Simulation summary

Cu on La's site in hexagonal La2O3 (P-3m1) (net spin 1 μB at charge +1 and 0 μB at charge 0) was studied in DFT-HSE06 (remark: it has rearranged away from the named sites; the same atoms are lower as another defect; such values missed their lab check), where its effective vibrational energy ħΩ of the charge +1 state along the +1/0 configuration coordinate equals 21 meV, its reorganisation energy λ for q = 0, starting at the q = +1 equilibrium geometry equals 1.16 eV, its SHR in charge state 0, from the geometry of charge state +1 equals 41, its effective vibrational energy ħΩ of the charge 0 state along the +1/0 configuration coordinate equals 24 meV and its emission FWHM at 0 K for electron capture in charge state +1 equals 0.47 eV.